Compound & Case & Functional & Remark & Elastic stiffness C$_{44}$ [GPa] & Elastic stiffness C$_{55}$ [GPa] & Elastic stiffness C$_{66}$ [GPa] \\
\hline
polar orthorhombic (Pca21) Hf0.5Zr0.5O2 with Cd on 3.12% of the cation sites and compensating vacancies on 1.56% of the O sites & stress-free, one quasi-random Zr16Hf15CdO63 cell, single domain, axis 1 the long one and 3 along the polarization as counted from fluorite & HSE06 hybrid DFT & not checked against measurements & 87 & 80 & 117 \\
polar orthorhombic (Pca21) ZrO2 with Ce on 6.25% of the cation sites & stress-free, one quasi-random Zr30Ce2O64 cell, single domain, axis 1 the long one and 3 along the polarization as counted from fluorite & r²SCAN+rVV10 & not checked against measurements & 85 & 84 & 119 \\
ZrO$_2$ (polar orthorhombic Pca2₁) doped with Sr on 3.12% of the cation sublattice and charge-balanced by vacancies on 1.56% of O sites & (111) film at +2% biaxial strain, one quasi-random Zr31SrO63 cell, single domain, axis 1 the long one and 3 along the polarization as counted from fluorite & DFT (PBEsol) & not checked against measurements & 71 & 58 & 89 \\
polar orthorhombic (Pca21) HfO2 with Al on 6.25% of the cation sites and Nb on 6.25% of the cation sites & (001) film at 0% biaxial strain, one quasi-random Hf28Al2Nb2O64 cell, single domain, axis 1 the long one and 3 along the polarization as counted from fluorite & r²SCAN+rVV10 & not checked against measurements & 92 & 83 & 125 \\
polar orthorhombic HfO$_2$ doped with 25% Zr (cation-site basis), dopant-ordered by filling adjacent cation planes perpendicular to the Pca2_1 c axis in turn & stress-free, Hf24Zr8O64 cell, single domain, axis 1 the long one and 3 along the polarization as counted from fluorite & r²SCAN+rVV10 & not checked against measurements & 96 & 98 & 139 \\
Hf$_{0.5}$Zr$_{0.5}$O$_2$ (polar orthorhombic Pca2₁) doped with La on 12.5% of the cation sublattice and charge-balanced by vacancies on 3.12% of O sites & stress-free, one quasi-random Hf14Zr14La4O62 cell, single domain, axis 1 the long one and 3 along the polarization as counted from fluorite & DFT (PBEsol) & not checked against measurements & 69 & 59 & 75 \\
polar orthorhombic (Pca21) Hf0.5Zr0.5O2 with Y on 6.25% of the cation sites, Ge on 3.12% of the cation sites and compensating vacancies on 1.56% of the O sites & stress-free, one quasi-random Zr15Hf14Y2GeO63 cell, single domain, axis 1 the long one and 3 along the polarization as counted from fluorite & r2SCAN meta-GGA & not checked against measurements & 74 & 67 & 106 \\
Sc-substituted polar orthorhombic HfO$_2$ with Sc on 6.25% of cation sites, having compensating vacancies on 1.56% and uncompensated vacancies on 3.12% of its O sites & stress-free, one quasi-random Hf30Sc2O61 cell, single domain, axis 1 the long one and 3 along the polarization as counted from fluorite & HSE06 hybrid DFT & not checked against measurements & 90 & 81 & 119 \\
Hf$_{0.5}$Zr$_{0.5}$O$_2$:(Sc,P) in the polar Pca2₁ phase, on 3.12% and 3.12% of cation sites respectively & stress-free, one quasi-random Hf15Zr15ScPO64 cell, single domain, axis 1 the long one and 3 along the polarization as counted from fluorite & r²SCAN+rVV10 & not checked against measurements & 87 & 82 & 118 \\
polar orthorhombic (space group No. 29) ZrO$_2$ co-substituted with Al (3.12% of cation sites) and Y (3.12% of cation sites) plus compensating O-site vacancies (1.56% of O sites) & stress-free, one quasi-random Zr30AlYO63 cell, single domain, axis 1 the long one and 3 along the polarization as counted from fluorite & r²SCAN+rVV10 & not checked against measurements & 78 & 73 & 109 \\
polar o-Hf$_{0.5}$Zr$_{0.5}$O$_2$ with 6.25% of the cations replaced by Ge & (001) film at +2% biaxial strain, one quasi-random Hf15Zr15Ge2O64 cell, single domain, axis 1 the long one and 3 along the polarization as counted from fluorite & DFT (PBEsol) & not checked against measurements & 75 & 29 & 75 \\
polar o-Hf$_{0.5}$Zr$_{0.5}$O$_2$ with 6.25% of the cations replaced by Ti & (111) film at -3% biaxial strain, one quasi-random Hf15Zr15Ti2O64 cell, single domain, axis 1 the long one and 3 along the polarization as counted from fluorite & DFT (PBEsol) & not checked against measurements & 87 & 97 & 136 \\